DFT results

We ran hybrid DFT (HSE06) on half-Heusler ErAuSn (F-43m) (remark: 4f levels left out) and found that its calculated smallest direct band-gap energy Eg,dir is 1.48 eV.